First-principles data

With transition-state theory on rev-vdW-DF2//r²SCAN+rVV10, we obtain for the reaction SiHCl3(g) → SiCl3* + H* (dissociative adsorption) at two neighbouring rebonded atoms at a step's foot (bare Si and bare Si) on 2×1-reconstructed Si(001) with rebonded SB steps, otherwise H-terminated (A = 4.73 nm² per surface cell) (remark: r2SCAN+rVV10 missed its lab check on barriers) a log10 of the reaction rate per free site in s⁻¹ from the gas at 1 Torr and 600 °C of 4.3, a log10 of the reaction rate per free site in s⁻¹ from the gas at 1 Torr and 800 °C of 3.9 and a log10 of the reaction rate per free site in s⁻¹ from the gas at 1 Torr and 1000 °C of 3.7.
With transition-state theory on r²SCAN+rVV10, we obtain for the etch step (*O)3SiCl + H2O(g) → (*O)2SiCl(OH) + *OH (H2O breaking the Si-O back bond) on α-cristobalite SiO2(101) surface with 4.9 single silanols/nm² (simulation cell of 1.63 nm²) (remark: this method missed its lab check on barriers; a higher saddle may lie on the way) a log10 of the reaction rate per free site in s⁻¹ from the gas phase at 1 Torr and 25 °C of -15.0, a log10 of the reaction rate per free site in s⁻¹ from the gas phase at 1 Torr and 250 °C of -7.8, a log10 of the reaction rate per free site in s⁻¹ from the gas phase at 1 Torr and 600 °C of -3.7, a log10 of the forward rate constant (s⁻¹) at 25 °C, starting from the adsorbed reactant of -15.0, a log10 of the forward rate constant (s⁻¹) at 250 °C, starting from the adsorbed reactant of -3.4 and a log10 of the forward rate constant (s⁻¹) at 600 °C, starting from the adsorbed reactant of 2.7.
With transition-state theory on r²SCAN+rVV10, we obtain for the reaction H2(g) + Cl* → H* + HCl(g) (exchange with a surface group; the two bonds swap partners) at a surface Si atom on Cl-covered Si(001)-2×1, with one Ge atom just under the site (2.36 nm² cell) (remark: not checked against measurements) a log10 of the reaction rate per free site in s⁻¹ from the gas at 1 Torr and 400 °C of -10.8, a log10 of the reaction rate per free site in s⁻¹ from the gas at 1 Torr and 600 °C of -7.3, a log10 of the reaction rate per free site in s⁻¹ from the gas at 1 Torr and 800 °C of -5.1 and a log10 of the reaction rate per free site in s⁻¹ from the gas at 1 Torr and 1000 °C of -3.6.